r²SCAN predicts that a (001)-oriented Ca1 Sn1 Sr1 surface [#62] (Sr-terminated, with Sn beneath) has a surface energy per unit area of 0.67 J/m². r²SCAN predicts that a (100)-oriented Ag2 O11 Te4 surface [#2] (terminated by O (out of AgTeO4), with a half-occupied layer of Ag2Te2, O, O, AgTeO3 (out of AgTeO4) and 3 O beneath) has a surface energy per unit area of 0.82 J/m². r²SCAN+rVV10 gives a (100)-oriented Ag1 Ga4 In1 Te8 surface [#5] (terminated by Te (out of GaTe2), with GaTe (out of GaTe2) and Te beneath) a surface energy per unit area of 0.44 J/m². r²SCAN predicts that a (001)-oriented Si1 Ta5 surface [#65] (terminated by a half-occupied layer of Ta2Si, with 3 Ta beneath) has a surface energy per unit area of 2.84 J/m². r²SCAN gives a (01-12)-oriented F6 Ge1 Pd1 surface [#148] (F-terminated, with 2 F beneath) a surface energy per unit area of 0.42 J/m². r²SCAN predicts that a (11-20)-oriented C3 In2 N6 surface [#167] (CN4-terminated, with 2 C beneath) has a surface energy per unit area of 0.60 J/m². r²SCAN predicts that a (110)-oriented Be2 Se1 Te1 surface [#115] (terminated by a half-occupied layer of Be, with TeSe beneath) has a surface energy per unit area of 0.73 J/m². r²SCAN predicts that a (11-3)-oriented Ir1 Na1 Nd2 O6 surface [#14] (O-terminated, with 2 O beneath) has a surface energy per unit area of 1.11 J/m².